DFT results

Compound  Symmetry  Case  Functional  Remark  Result
BaGa2Sb2  Pnma  (100) surface, ending in GaSb over Sb and, on the other side, ending in Sb over Ga  r2SCAN+rVV10  -  mean surface energy γ 0.58 J m-2; tensile surface stress averaged over both faces and all in-plane directions 0.6 N/m
DyAl3(10-11) surface  R-3m  DyAl-terminated, with Dy beneath  r²SCAN  -  E_vac − EF 3.28 eV
Bi2(SeO3)2(SeO4)  C2/c  (310) surface, ending in Bi over BiO3  r²SCAN  -  surface energy γ 0.28 J m-2
FeNbTe3  P2_1/m  -  HSE  -  computed monolayer band gap 0.00 eV
Co5B16  Pmma  (100) surface, ending in B over Co  r²SCAN  -  E_vac − EF 4.72 eV
moganite (SiO2)  -  phosphorus incorporated on the silicon sublattice, site 8f at 0.17 0.25 0.15, in the growth that favours it most  r2SCAN with HSE06 band edges  -  E_f(q = 0, EF = E_VBM) 2.62 eV; E_f(q = -1, EF = E_VBM) 8.46 eV
Ba3SrMo4O16  P1  (001) surface, ending in Ba over O and O, from the bulk band edges  HSE  -  EA 1.01 eV
Zn4SeS3  R3m  (10-116) surface, ending in Zn4SeS3 over Zn4SeS3, from the bulk band edges  HSE  -  EA 3.57 eV
Ta2NbW3Mo6(011) surface  Immm  Mo-terminated, with W, Mo, Ta, Mo, W, Mo and Ta beneath  r²SCAN  -  E_vac − EF 3.87 eV
Na2CrO4(001) surface  Cmcm  terminated by half a layer of Na, with O beneath, from the bulk band edges  HSE  -  EA 2.88 eV
Ca4AsPO  I4mm  fluorine incorporated on the oxygen sublattice  r2SCAN with HSE06 band edges  -  (0/+1) defect level above the top of the valence band 2.02 eV; (0/+1) defect level below the bottom of the conduction band 0.01 eV
SrPd2Bi2(001) surface  P2_1/m  terminated by half a layer of Sr, with Pd beneath  r2SCAN+rVV10  -  E_vac − EF 2.32 eV
A15 Nb3Ge  Pm-3n  dilute Ti solute  r²SCAN  it replaces Ge  E_sol at the solubility limit -0.47 eV; volume change 2.5 Å³ per solute atom
ordered Cd0.875Zn0.125Te  F-43m  V_Zn migration, ion charge: 2, path: the easiest  r2SCAN+rVV10 on a learned potential's paths  -  migration energy for hops restricted to the diffusing species' own sites 1.88 eV
SrBi2O6  P-31m  strontium on the bismuth site  HSE  -  (+2/+3) defect level above the top of the valence band 1.46 eV; (+2/+3) defect level below the bottom of the conduction band 1.31 eV; (+1/+2) defect level above the top of the valence band 1.83 eV; (+1/+2) defect level below the bottom of the conduction band 0.94 eV
beta-SiC  -  manganese at an interstitial site  HSE  further charges may be stable  (+1/+2) defect level below the bottom of the conduction band 0.78 eV; (0/+1) defect level below the bottom of the conduction band 0.04 eV
ordered Mg0.75Hg0.25S(100) surface  P-43m  terminated by Mg (out of MgHg), with 2 S beneath, from the bulk band edges  r²SCAN  -  EA 3.23 eV
Sr6Cr2RuO12(100) surface  C2/m  terminated by half a layer of O, with SrO beneath  r²SCAN  -  isotropic part of the surface stress tensor (positive for tension) -1.2 N/m
FePd0.25Ni0.75  P4/mmm  random mixed crystal  r²SCAN  -  average magnitude of the local Fe spin moment (atomic spheres) 3.02 μ_B; average magnitude of the local Ni spin moment (atomic spheres) 0.79 μ_B; average magnitude of the local Pd spin moment (atomic spheres) 0.34 μ_B
AgVO3·H2O  Pnma  hydrogen self-interstitial, in the growth that favours it most  r2SCAN+rVV10 with HSE06 band edges  -  E_f(q = +1, EF = E_VBM) -1.41 eV; E_f(q = 0, EF = E_VBM) 0.70 eV; E_f(q = -1, EF = E_VBM) 4.77 eV
Ba2BN2F  Pnma  vacancy on the fluorine sublattice  DD-RSH-CAM  -  (0/+1) defect level above the top of the valence band 3.06 eV; (0/+1) defect level below the bottom of the conduction band 1.77 eV; (-1/0) defect level above the top of the valence band 4.33 eV; (-1/0) defect level below the bottom of the conduction band 0.51 eV
CuZnGaSe3  Cm  Cu on Zn's site, in the growth that favours it most  r2SCAN with HSE06 band edges  -  midgap formation energy -0.14 eV
PuO2  Fm-3m  (331) surface, ending in O over Pu  r²SCAN  -  computed Eg,surf 1.28 eV
Nb4VS8(10-11) surface  P6_3/mmc  terminated by 2 S, with V, 2 S, 2 S and 4 Nb beneath  r²SCAN  -  E_vac − EF 5.59 eV